Simulation summary

pristine W(110), reaction Mo(C6H6)2 → C12H11Mo* + H* (by C-H scission) at a full inhibitor layer of acetylacetone (enol) (bound by Hacac → C5H7O2* + ½ H2; 2.7 per nm²), 1.48 nm² surface unit cell, gas-phase pressure of 10 Pa by transition-state theory on r2SCAN+rVV10 (remark: not checked against measurements; an unconfirmed saddle; the top may be a constrained point on the way into the layer; with estimated vibrations) → log₁₀ of the Arrhenius prefactor for the surface reaction starting from the adsorbed state, in s⁻¹, at 250 °C 11.9, log k (base 10, k in s⁻¹) for the surface reaction from the adsorbed state at 250 °C -15.3
clean TiN(100), reaction SiMe2(C2H4CF3)(NMe2) → C7H15F3NSi* + H* (by C-H scission, with the H going to the surface's N; SiMe2(C2H4CF3)(NMe2) = (dimethylamino)dimethyl(3,3,3-trifluoropropyl)silane), 1.16 nm² surface unit cell, gas-phase pressure of 10 Pa by transition-state theory on r2SCAN+rVV10 (remark: this method missed its lab check on sticking probabilities; crowded by its periodic images; with estimated vibrations) → log₁₀ of the Arrhenius prefactor for the surface reaction starting from the adsorbed state, in s⁻¹, at 250 °C 12.2, log k (base 10, k in s⁻¹) for the surface reaction from the adsorbed state at 250 °C 3.6
pristine Cu(111), reaction [C5H9O2]* + HfCl4 → Cl* + [C5H9O2]HfCl3* at a full inhibitor layer of pivalic acid (bound by tBuCOOH → C5H9O2* + ½ H2; 3.4 per nm²), 1.48 nm² surface unit cell, gas-phase pressure of 10 Pa by transition-state theory on r2SCAN+rVV10 (remark: not checked against measurements; from a constrained structure, not a true saddle; the top may be a constrained point on the way into the layer; with estimated vibrations) → log₁₀ of the Arrhenius prefactor for the surface reaction starting from the adsorbed state, in s⁻¹, at 250 °C 12.7, log k (base 10, k in s⁻¹) for the surface reaction from the adsorbed state at 250 °C 8.0, log10(forward TOF / s⁻¹) at 250 °C, without the back reaction -2.1